With DFT-HSE06, we obtain for Ta4WMoRu2 (space group Amm2) a DOS within ~0.2 eV of EF of 0.209 states/eV per atom. With DFT-PBEsol, we obtain for LaPt₄Zn₂ (space group I4/mmm) (using the LaNi₄Zn₂ cell parameters) a DOS within ~0.2 eV of EF of 0.448 states/eV per atom. With DFT-PBEsol, we obtain for AlNi (space group R3̄m) a DOS within ~0.2 eV of EF of 0.401 states/eV per atom and an average band velocity magnitude at EF of 6.284 10⁵ m/s. Calculations on Pd (-0.75% isotropic strain within the (111) plane) with DFT-HSE06 yield a DOS within ~0.2 eV of EF of 1.478 states/eV per atom and an average band velocity magnitude at EF of 3.800 10⁵ m/s. With DFT-PBEsol, we obtain for SrLa2Hg3 (space group P4/mmm) (+1.5% shear strain between [100] and [001]) a DOS within ~0.2 eV of EF of 0.999 states/eV per atom, a strain energy of 0.512 meV per atom and a shear stress σs of 0.375 GPa. With DFT-HSE06, we obtain for NbW (space group Amm2) (remark: doubtful) a DOS within ~0.2 eV of EF of 0.677 states/eV per atom. With TM, we obtain for MoIn₄ (space group Im3̄m) a DOS within ~0.2 eV of EF of 0.090 states/eV per atom. Calculations on HfMnRu₂ (space group P4/mmm) (using the NbMnRu₂ cell parameters) with DFT-r2SCAN yield a DOS within ~0.2 eV of EF of 0.464 states/eV per atom, an average band velocity magnitude at EF of 4.743 10⁵ m/s, a spin polarization near EF of 54.23 % and a max. atomic spin moment ms of 3.668 Bohr magnetons.